DFT results

At the r2SCAN with HSE06 band edges level, interstitial Ru in GaAl3P4 (P-43m) (an ordered alloy, in the growth that favours it most, with chemical potentials relative to the elements of -0.7 eV for Ru) (remark: a lower state may be missing; an unsure finite-size correction; not checked against measurements) shows a formation energy with Fermi level at valence band top (charge +3) of 1.83 eV.
At the r2SCAN with HSE06 band edges + a hydrogenic model with r2SCAN's band mass level, Be on the In site (Be(In)) in ordered In₀.₂₅Al₀.₇₅As (P4̄3m, No. 215) (chemically ordered alloy, growth conditions giving the lowest formation energy, Δμ(Be) = -0.1 eV, Δμ(In) = -0.47 eV with respect to elemental Be and In) (remark: not checked against measurements) shows a formation energy with Fermi level at valence band top (charge 0) of 0.93 eV.
According to r2SCAN with HSE06 band edges, Nb on the Ga site (Nb(Ga)) in ordered Ga₀.₇₅Al₀.₂₅P (P4̄3m, No. 215) (chemically ordered alloy, growth conditions giving the lowest formation energy, Δμ(Nb) = -1.22 eV, Δμ(Ga) = -0.06 eV with respect to elemental Nb and Ga) (remark: not checked against measurements) has a formation energy with Fermi level at valence band top (charge +2) of 1.82 eV, a formation energy with Fermi level at valence band top (charge +1) of 2.03 eV, a formation energy with Fermi level at valence band top (charge 0) of 2.78 eV, a formation energy with Fermi level at valence band top (charge -1) of 5.00 eV and a formation energy with Fermi level in mid gap of 2.78 eV.
According to r2SCAN with HSE06 band edges, Ag on the La site (Ag(La)) in bixbyite La₂O₃ (substituting at Wyckoff site 24d with 6 O around it at a mean 2.45 Å, best-case growth environment for doping, Ag and La chemical potentials 0 and -7.53 eV versus their elemental reservoirs) (remark: not checked against measurements) has a formation energy with Fermi level at valence band top (charge +3) of -0.41 eV, a formation energy with Fermi level at valence band top (charge +1) of 1.97 eV, a formation energy with Fermi level at valence band top (charge 0) of 2.69 eV, a formation energy with Fermi level at valence band top (charge -1) of 4.42 eV, a formation energy with Fermi level at valence band top (charge -2) of 6.32 eV and a formation energy with Fermi level at valence band top (charge -3) of 11.05 eV.
According to r2SCAN with HSE06 band edges, Pd at an interstitial site (Pdᵢ) in Al₂MgO₄ spinel (at the chemical-potential limit giving the lowest formation energy, Δμ(Pd) = 0 eV (elemental reference)) (remark: a lower state may be missing; not checked against measurements) has a formation energy with Fermi level at valence band top (charge +2) of 0.58 eV, a formation energy with Fermi level at valence band top (charge +1) of 3.62 eV, a formation energy with Fermi level at valence band top (charge 0) of 7.64 eV, a formation energy with Fermi level at valence band top (charge -1) of 14.39 eV, a formation energy with Fermi level at valence band top (charge -2) of 20.48 eV and a formation energy with Fermi level in mid gap of 7.21 eV.
According to r2SCAN with HSE06 band edges, Na on the Ga site (Na(Ga)) in luzonite Ga₀.₇₅Al₀.₂₅As (P4̄3m, No. 215) (chemically ordered alloy, growth conditions giving the lowest formation energy, Δμ(Na) = -0.85 eV, Δμ(Ga) = -0.72 eV with respect to elemental Na and Ga) (remark: not checked against measurements) has a formation energy with Fermi level at valence band top (charge 0) of 2.69 eV, a formation energy with Fermi level at valence band top (charge -1) of 3.06 eV, a formation energy with Fermi level at valence band top (charge -2) of 3.72 eV and a formation energy with Fermi level in mid gap of 2.05 eV.
According to r2SCAN with HSE06 band edges, vanadium on the B site in zinc-blende BP (at the chemical-potential limit giving the lowest formation energy, Δμ(V) = -1.72 eV, Δμ(B) = -0.84 eV (elemental references)) (remark: the defect may not keep this charge in a larger cell; not checked against measurements) has a formation energy with Fermi level at valence band top (charge +2) of 4.42 eV.
According to r2SCAN with HSE06 band edges, interstitial Mo in MgZnO2 (Pmc21) (an ordered alloy, in the growth that favours it most, with chemical potentials relative to the elements of -0.15 eV for Mo) (remark: a lower state may be missing; the guest may have taken a host atom's site; the host itself is unstable; the chemical potentials are unsure; an unsure finite-size correction; not checked against measurements) has a formation energy with Fermi level at valence band top (charge +4) of -3.83 eV.
At the r2SCAN with HSE06 band edges level, vanadium on the Y site in YAG (Al₅Y₃O₁₂) (at the chemical-potential limit giving the lowest formation energy, Δμ(V) = -2.13 eV, Δμ(Y) = -5.54 eV (elemental references)) (remark: not checked against measurements) shows a formation energy with Fermi level at valence band top (charge +2) of -2.30 eV, a formation energy with Fermi level at valence band top (charge +1) of -1.10 eV, a formation energy with Fermi level at valence band top (charge 0) of 1.09 eV, a formation energy with Fermi level at valence band top (charge -1) of 5.66 eV and a formation energy with Fermi level in mid gap of 1.09 eV.
According to r2SCAN with HSE06 band edges, Pd on the Al site (Pd(Al)) in ordered Ga₀.₁₂₅Al₀.₈₇₅N (Cm, No. 8) (ordered alloy, Wyckoff position 2a, neighbors: 4 N, mean distance 1.90 Å, optimal growth conditions for incorporation on this site, element-referenced chemical potentials Pd: -1.05 eV, Al: -2.23 eV) (remark: the defect may not keep this charge in a larger cell; an unsure finite-size correction; not checked against measurements) has a formation energy with Fermi level at valence band top (charge +3) of 4.74 eV.
According to r2SCAN with HSE06 band edges + a polaron self-interaction correction, Pd at an interstitial site (Pdᵢ) in tetragonal TiBaO₃ (P4mm, No. 99) (at the chemical-potential limit giving the lowest formation energy, Δμ(Pd) = 0 eV (elemental reference)) (remark: the perfect host is probably unstable at 0 K; a lower state may be missing; not checked against measurements) has a formation energy with Fermi level at valence band top (charge +1) of 2.39 eV.
At the r2SCAN with HSE06 band edges level, vanadium on the Pb site in orthorhombic perovskite ZrPbO₃ (Pbam, No. 55) (at the 4h position surrounded by 8 O atoms at 2.73 Å on average, optimal growth conditions for incorporation there, with V and Pb chemical potentials of -3.65 and 0 eV referenced to the pure elements) (remark: not checked against measurements) shows a formation energy with Fermi level at valence band top (charge -3) of 14.00 eV and a formation energy with Fermi level in mid gap of 2.19 eV.